First-principles data

## AcOH in F-43m, arsenic substituting for oxygen, 1 in 8
LAK results
total spin moment per cell: 1 μB
maximum spin magnetic moment on a single atom: 0.336 μB

## YLuSc2O6 in R3, neutral Y vacancy, 40-atom cell
GGA-PBEsol results
total spin moment per cell: 3 μB
maximum spin magnetic moment on a single atom: 0.388 μB

## Cs2NaBiCl6 in Fm-3m, neutral Cl vacancy, 30-atom cell
DFT-LDA results
total spin moment per cell: 1 μB
maximum spin magnetic moment on a single atom: 0.823 μB

## Nb4Co5Sb5 in I-4, titanium substituting for niobium, 1 in 8
HSE06 hybrid DFT results
remark: doubtful
total spin moment per cell: 0.000 μB
maximum spin magnetic moment on a single atom: 0.002 μB

## ZrTiPt2Si2 in P-4m2, gallium substituting for silicon (site 2 of 2), 1 in 8
r2SCAN+rVV10 results
remark: doubtful: the moment doesn't fit the electron count, so bands are partly filled on this k-mesh
total spin moment per cell: 0.799 μB
maximum spin magnetic moment on a single atom: 0.218 μB

## Na5PuO6 in C2/m, sulfur substituting for oxygen (site 1 of 2), 1 in 18
r2SCAN meta-GGA results
total spin moment per cell: 2.999 μB
maximum spin magnetic moment on a single atom: 1.530 μB

## LiAgGa2S4 in I-42m, zinc substituting for gallium, 1 in 8
HSE06 hybrid DFT results
remark: doubtful
total spin moment per cell: 1 μB

## Sn2Ge3SiN8 in Imm2, neutral Sn vacancy, 28-atom cell
BEEF-vdW results
total spin moment per cell: 4 μB
maximum spin magnetic moment on a single atom: 0.495 μB

## half-Heusler TiPtGe in F-43m, molybdenum substituting for germanium, 25% Mo
GGA-PBEsol results
remark: doubtful: the moment doesn't fit the electron count, so bands are partly filled on this k-mesh
total spin moment per cell: 0.626 μB
maximum spin magnetic moment on a single atom: 0.401 μB

## LaYRu4 in F-43m, cobalt substituting for ruthenium, 1 in 16
GGA-PBEsol results
remark: doubtful
total spin moment per cell: 0.706 μB
maximum spin magnetic moment on a single atom: 0.844 μB

## SnC2O4 in C2/c, As substituting for Sn, 1 in 6
AK13 results
total spin moment per cell: 1 μB
maximum spin magnetic moment on a single atom: 0.093 μB

## K2Ag2ZrTe4 in C222, niobium substituting for zirconium, 1 in 4
GGA-PBEsol results
remark: doubtful: the moment doesn't fit the electron count, so bands are partly filled on this k-mesh
total spin moment per cell: 0.500 μB
maximum spin magnetic moment on a single atom: 0.302 μB

## TeO3 in R-3c, Ti substituting for Te, 1 in 8
r2SCAN meta-GGA results
total spin moment per cell: 2 μB
maximum spin magnetic moment on a single atom: 0.212 μB

## Y4Sc3InN8 in P2/m, neutral vacancy on the scandium sublattice (site 1 of 2), 32-atom cell
r2SCAN+D3(BJ) results
total spin moment per cell: 2.961 μB
maximum spin magnetic moment on a single atom: 0.386 μB

## Ga4N3P in Pmn21, neutral vacancy on the gallium sublattice (site 3 of 3), 32-atom cell
GGA-PBEsol results
remark: doubtful: the moment doesn't fit the electron count, so bands are partly filled on this k-mesh
total spin moment per cell: 1.778 μB
maximum spin magnetic moment on a single atom: 0.459 μB

## Ruddlesden–Popper Ba3Sn2O7, niobium substituting for tin, 1 in 4
r2SCAN meta-GGA results
remark: doubtful: the moment doesn't fit the electron count, so bands are partly filled on this k-mesh
total spin moment per cell: 0.875 μB
maximum spin magnetic moment on a single atom: 0.463 μB

## tetragonal SrTiO3 in I4/mcm, As substituting for Ti, 1 in 8
r2SCAN+rVV10 results
remark: doubtful: the moment doesn't fit the electron count, so bands are partly filled on this k-mesh
total spin moment per cell: 0.630 μB
maximum spin magnetic moment on a single atom: 0.129 μB

## L12 MnPt3, zinc substituting for platinum, 1 in 24
HSE06 hybrid DFT results
remark: doubtful
total spin moment per cell: 38.47 μB

## BaTiNiAs2 in I-4m2, neutral Ni-on-Ti antisite, 25-atom cell
r2SCAN+rVV10 results
remark: doubtful: the moment doesn't fit the electron count, so bands are partly filled on this k-mesh
total spin moment per cell: 3.037 μB
maximum spin magnetic moment on a single atom: 0.644 μB

## ZrVSi2O7 in C2, neutral vacancy on the oxygen sublattice (site 3 of 4), 33-atom cell
GGA-PBEsol results
total spin moment per cell: 8.999 μB
maximum spin magnetic moment on a single atom: 2.470 μB

## Ba3HfTi2O9 in P-3m1, vanadium substituting for titanium, 1 in 4
GGA-PBEsol results
total spin moment per cell: 1 μB
maximum spin magnetic moment on a single atom: 0.715 μB

## Sc3InN4 in I4/mmm, carbon substituting for nitrogen (next to 2 In and 4 Sc), 12.5% C
GGA-PBEsol results
remark: doubtful
total spin moment per cell: 0.154 μB
maximum spin magnetic moment on a single atom: 0.036 μB

## Ti3VCo4 in P4/mmm, magnesium substituting for titanium (14-fold site), 1 in 12
r2SCAN meta-GGA results
remark: doubtful
total spin moment per cell: 17.34 μB

## La2BiO5 in C2, neutral vacancy on the lanthanum sublattice (site 3 of 4), 32-atom cell
TASK results
total spin moment per cell: 1.001 μB
maximum spin magnetic moment on a single atom: 0.506 μB